Calculations on TaNb2SiC4 (#156) with rev-vdW-DF2 yield an E_form of 0.02 eV/atom. Calculations on In4AlP5 (#119) with PBEsol+SOC (remark: doubtful: it includes the strain energy of another functional's geometry) yield an E_form of -0.27 eV/atom. With MACE-MPA-0 (machine-learned potential), we obtain for Sr2CaZn2P4 (#12) an E_form of -0.87 eV/atom. With GGA-PBEsol, we obtain for PdPt5Cu2 (I4/mmm) an E_form of -0.10 eV/atom. With HSE, we obtain for Hg6SeTe5 (#25) an E_form of -0.28 eV/atom. Calculations on MgYRhCu (#216) with HSE (remark: doubtful: it includes the strain energy of another functional's geometry) yield an E_form of -0.50 eV/atom. With r²SCAN, we obtain for TiPtSi (F-43m) an E_form of -1.06 eV/atom. With LDA, we obtain for MgAgInGa (Cm) an E_form of -0.09 eV/atom. Calculations on Ti3Si5C8 (#156) with r²SCAN yield an E_form of -0.26 eV/atom. Calculations on Zr3V3C2N4 (#156) with GGA-PBEsol yield an E_form of -1.20 eV/atom. Calculations on Mg6IrPd2 (P-3m1) with GGA-PBEsol yield an E_form of -0.37 eV/atom. With GGA-PBEsol, we obtain for Sr6AuN (#12) an E_form of -0.38 eV/atom.